Au2Cu2In3Sn (P3m1), Ni at the Au position (next to 2 Cu, 3 In and 3 Sn), x_Ni = 25% by PBEsol -> lattice parameter a 4.151 angstrom, c lattice constant 10.38 angstrom, average of the 8 shortest interatomic distances from the doping site 2.589 angstrom, volume change per atom -3.263 %
ordered In0.5Ga0.5Se (P3m1), Zn at the Ga position (site 1 of 2), 1 out of 8 by r2SCAN+D3(BJ) (remark: doubtful) -> substitution energy E_sub 0.53 eV
Sr4Sb4Bi3P (I4mm) by r²SCAN -> V/N 34.7 Å3/atom
PtCuAl4 (I422), neutral Al monovacancy, 24-atom host supercell, chemical potentials taken from the elemental phases by BLYP (remark: doubtful: it includes the strain energy of another functional's geometry) -> formation energy E_f 0.79 eV